{"compound": "IrMo₃Zr₂", "space_group": "P6₃/mmc, No. 194", "method": "DFT (r2SCAN)", "mean atomic volume [Å3/atom]": 17.7}